With rev-vdW-DF2, we obtain for Hf$_2$SnSe$_6$ (R$\bar{3}$, rhombohedral) a volume of 25.6 Å³ per atom.

Calculations on ScSiGeTaO$_8$ (I$\bar{4}$m2, tetragonal) (+2.4% biaxial strain in the (001) plane) with PBEsol yield a volume of 11.2 Å³ per atom.

Calculations on Sn$_3$Se$_3$S$_2$Te (Cm, monoclinic) (on the lattice of W3Se3S2Te) with r2SCAN+D3(BJ) yield a calculated band gap of 0.00 eV.

Calculations on Sc2AuSi3 (P-6m2) with r²SCAN (remark: doubtful: it relaxed to a cell whose proportions differ from the given one's by over 8%) yield a volume of 17.7 Å³ per atom.

With r²SCAN, we obtain for TiIrCuIn (F-43m) (+0.8% biaxial strain in the (111) plane) a density of states within about 0.2 eV of the Fermi level of 0.795 states/eV per atom, a mean Fermi velocity of 3.105 10⁵ m/s, an energy relative to the unstrained cell of 1.596 meV/atom and a mean in-plane stress, positive in tension of 2.150 GPa.

Calculations on BeHg$_2$Zn$_2$Se$_5$ (R3m, rhombohedral) with PET-OMat-S (machine-learned potential) (remark: without LO-TO splitting) yield a highest zone-center phonon of 510 cm⁻¹.

With r²SCAN, we obtain for Ni3Au2AgIn2 (Amm2) a density of 12.07 g/cm³, a mean distance to the nearest neighbour of 2.745 Å, a lattice constant a of 4.446 Å, a lattice constant b of 5.720 Å, a lattice constant c of 9.815 Å and a mean distance from the In site to its 12 nearest neighbours of 2.808 Å.

Calculations on MnIr$_4$Al$_5$ (P4/mmm, tetragonal) with PBEsol yield a formation energy of -0.81 eV per atom.

With HSE06, we obtain for GeSn$_2$S$_3$Se$_3$ (R3, rhombohedral) a calculated band gap of 1.33 eV.

Calculations on Mo$_3$IrPtAl$_3$ (P3, trigonal) (P3 order with 58% unlike pairs) with HSE06 (remark: doubtful: it includes the strain energy of another functional's geometry) yield an energy relative to the R3 order of -7.737 meV/atom.

With HSE06, we obtain for Hf$_2$CN$_4$ (P$\bar{3}$m1, trigonal) (+3% biaxial strain in the (0001) plane) (remark: doubtful) an energy relative to the unstrained cell of 20.89 meV/atom.

With optB86b-vdW, we obtain for Cu$_4$Ru$_2$NiAl$_9$ (P4mm, tetragonal) (remark: doubtful: it includes the strain energy of another functional's geometry) a formation energy of -0.33 eV per atom.